When an O atom (bonded to 3 In and 1 Zn; 2.87 Å from the defect) at an O vacancy (charge +2; the missing O was bonded to 3 In and 1 Zn; nearest metals In at 2.5 Å, In at 2.6 Å, Zn at 2.7 Å, In at 2.9 Å and In at 3.4 Å) in amorphous In-Ga-Zn oxide (In:Ga:Zn = 3:1:1) is calculated with HSE06 on r2SCAN geometries (remark: such values missed their lab check; a learned potential made the glass), the C_Q(¹⁷O) is 1.49 MHz.
When the H interstitial complexed with a Hf dopant on a Ge site in α-quartz germania (charge 0, spin 1/2, about C1 symmetry, nucleus: O with 2 Ge at 1.73 to 1.80 Å, 1.8 Å from the atom with the most spin) is calculated with r2SCAN on HSE06 geometries (remark: this charge is never the stable one), the nuclear quadrupole coupling constant of ¹⁷O is -6.53 MHz and the Voronoi spin population of the atom is 0.150 electrons.
We ran a mean-field microkinetic model on r2SCAN+rVV10//rev-vdW-DF2 (worse than guessing on published processes) on thermal ALD of TiSi2 on Si/Ti-terminated C54-TiSi2(131) (axes a < b < c) from TiCpCl3, then SiHCl3, then H2 (doses: 10 Pa for 2 s then 100 Pa for 10 s then 100 Pa for 10 s, with 5 s purges) (remark: this model missed its lab check; the model has no sink for the precursor's carbon, so any that stays limits growth; some by-products' volatility is assumed; no growth of TiSi2, with solid SiC favoured; that may be false, as this functional puts deposition too far uphill) and found that its net Si deposition per ALD cycle at 400 °C is 0.064 atoms/nm² and its net Ti deposition per ALD cycle at 400 °C is 0.032 atoms/nm².
When the conversion of adsorbed Si<sub>2</sub>H<sub>6</sub> to adsorbed SiH<sub>3</sub>SiH<sub>2</sub> plus adsorbed hydrogen on Rh(111) covered beforehand by 1.3 hfac per nm² (1.57 nm² cell, hfac: hexafluoroacetylacetonate) is calculated with optB88-vdW//rev-vdW-DF2 (remark: the same calculation in rev-vdW-DF2 missed its lab check on clean surfaces' barriers; no saddle was found on the path; further bonds break past the saddle), the height of the proposed path's energy maximum above the individually adsorbed products is 2.76 eV and the barrier along the proposed path, relative to the gas-phase reactant is -0.30 eV.
When a Ga atom (bonded to 4 O; 2.47 Å from the defect) at interstitial H (charge -1; as a hydroxyl; nearest metals Ga at 2.4 Å, Ga at 2.4 Å, Ga at 2.5 Å, Ga at 2.7 Å and In at 2.9 Å) in amorphous indium-gallium oxide (1:2 In:Ga) is calculated with r²SCAN (remark: not checked against measurements; a learned potential made the glass; metals trap two of the electrons, and in HSE06 such forms are almost never as stable as charge +1; includes a lasting rearrangement of the glass; without the cell's charged background, about 0.2 eV higher per unit of positive charge; with the core hole its sign may differ), the initial-state ΔBE(Ga 1s) vs. the Ga mean in the defect-free film is 0.13 eV and the ΔE<sub>B</sub>(Ga 1s, initial state) with respect to the same site in the defect-free cell is 0.30 eV.
We ran self-consistent HSE06 on r2SCAN+rVV10 geometries on a Pca2_1 Hf<sub>0.5</sub>Zr<sub>0.5</sub>O<sub>2</sub>(001) ferroelectric capacitor with Co-terminated CoSi<sub>2</sub>(001) electrodes under short-circuit boundary conditions (8 cation planes across the film, ordered alloy configuration, misfit taken up by straining the fluorite-type CoSi<sub>2</sub>, abrupt single-domain approximation, P measured from cubic fluorite) (remark: the same calculation in HSE06 missed its lab check; the electrode is strained by up to 5.1%; sensitive to the k-mesh; a hybrid is unreliable in the metal) and found that its p-type Schottky barrier with polarisation pointing towards the interface is 2.18 eV.
We ran ωB97X-D3(BJ) on the reaction of RuH<sub>2</sub>(O)F<sub>2</sub> with H<sub>2</sub> to form RuH<sub>3</sub>(O)F and HF in the gas phase and found that its interatomic distance of the second reactant's H–H bond involved in the reaction is 0.76 Å and its bond order (Mayer) of the second reactant's H-H bond involved in the reaction is 1.00.
When Sb on Ga's site in zinc-blende GaAs [F-43m] (in its lowest form at each charge) is calculated with HSE, the relaxation volume ΔV<sub>rel</sub> of the +2 charge state, Fermi energy at the valence band edge is 16.1 Å3, the relaxation volume in charge state +2 with the Fermi level at the conduction band minimum is 53.6 Å3, the strain derivative of the defect formation energy, dE_f/dε, for biaxial tension in the (001) plane, q = +2, E<sub>F</sub> at the VBM is -83 meV/% and the dE^f/dε under [110] uniaxial tension, charge state +2, E<sub>F</sub> = E<sub>V</sub> is -41 meV/%.
When an O atom (neighbours Ga at 1.88 Å (which has 4 O), Zn at 1.99 Å (4 O), Zn at 2.08 Å (5 O), Zn at 2.20 Å (4 O); 2.79 Å from the defect) at an O vacancy (charge 0; the missing O was bonded to 2 In and 2 Zn; nearest metals Zn at 1.4 Å, In at 1.8 Å, Zn at 2.3 Å, In at 3.1 Å and Zn at 3.2 Å) in amorphous oxide with a metal composition of In:Ga:Zn = 1:3:2 (smeared by 1 eV, energy axis anchored to the peak position measured for ZnO) is calculated with LAK with a full core hole on r2SCAN geometries (remark: such values missed their lab check; a learned potential made the glass), the X-ray absorption onset E<sub>onset</sub> at the O K edge (0.25 Mb criterion) is 532.07 eV, the centre of gravity of the oxygen K-edge X-ray absorption spectrum over 528–548 eV is 538.75 eV, the O K-edge NEXAFS peak position (1st of 5) is 533.6 eV, the position of the 2nd of 5 oxygen K-edge absorption peaks is 537.8 eV, the hν at O K-edge XAS peak 3 of 5 is 541.6 eV and the photon energy of the 4th of 5 absorption maxima at the oxygen K edge is 544.9 eV.
When solid Fe(C7H7O2)2 (C7H7O2 has SMILES COC([O-])=C1C=CC=C1) (molecular crystal, space group C2/c, Z = 4 in the primitive cell) is calculated with PBE0-D4//rev-vdW-DF2 (remark: the same calculation in rev-vdW-DF2 missed its lab check on differences between like compounds), the static sublimation energy without vibrational contributions is 112.6 kJ/mol, the approximate solid-to-gas enthalpy change at 298 K (static energy change − 2RT) is 107.7 kJ/mol and the D4 dispersion contribution to the static sublimation energy is 105.1 kJ/mol.
We ran r²SCAN on Na-for-W substitution in amorphous W<sub>50</sub>Si<sub>20</sub>N<sub>30</sub> (sample mean, one value per site) (remark: not checked against measurements; a learned potential made the glass; some hops differ from the host atom's; only 1 site gave a value; sites were chosen for an easy hop of the host's atom) and found that its excess activation energy of vacancy-mediated hopping over W's own (hop barrier difference less vacancy binding) is -1.12 eV.
When the band of the in-plane vibration of H bonded to three Ir (the lower in wavenumber of 2 such; one mode per cell) at the reacting site after the step Ru(EtCp)2 → C14H17Ru* + H* (Ru(EtCp)2 dissociates at a C-H bond of an ethyl's CH3) on bare Ir(111) (1.0 nm² cell) is calculated with rev-vdW-DF2 (remark: not checked against measurements; the product may have lower forms), the IR intensity per cell with the field normal to the surface is 0.0 km/mol.